First-principles data

BaCu2S2 [I4/mmm], -1.5% uniaxial strain along [110] by DFT (r2SCAN) (remark: doubtful: the differences between the cells may be largely numerical noise or rounding; without LO-TO splitting) -> highest phonon wavenumber at q = 0 (without LO–TO splitting) 298 cm^-1
CoPd5 [No. 155], (0001) biaxial strain, ε = -1% by PBEsol+DMFT -> largest paramagnetic-state d-shell local moment at long times 1.913 μB, highest instantaneous on-site magnetic moment of the d electrons 2.039 μB